Calculated properties

ordered ZrSe$_{2.5}$S$_{0.5}$ in Pm, monoclinic, start: r²SCAN | G₀W₀@r2SCAN | smallest direct quasiparticle gap from G0W0 on top of r2SCAN: 1.53 eV | energy of the minimum direct gap above E$_{g}$ in r²SCAN-based G₀W₀: 0.04 eV
GaN in I432, cubic | G₀W₀@r2SCAN | smallest direct quasiparticle gap from G0W0 on top of r2SCAN: 2.98 eV | energy of the minimum direct gap above E$_{g}$ in r²SCAN-based G₀W₀: 0.00 eV; vs measured: GaN (P63mc): band gap = 3.4 eV (bulk)
ZnSiS$_{3}$ in P4$_{2}$/mnm, tetragonal, start: r²SCAN | G₀W₀@r2SCAN | smallest direct quasiparticle gap from G0W0 on top of r2SCAN: 5.18 eV | energy of the minimum direct gap above E$_{g}$ in r²SCAN-based G₀W₀: 0.42 eV
LiInTe$_{2}$ in Pmc2$_{1}$, orthorhombic | G₀W₀@r2SCAN | smallest direct quasiparticle gap from G0W0 on top of r2SCAN: 2.24 eV | energy of the minimum direct gap above E$_{g}$ in r²SCAN-based G₀W₀: 0.00 eV; vs measured: LiInTe2 (tetragonal, I-42d): band gap = 1.5 eV (direct)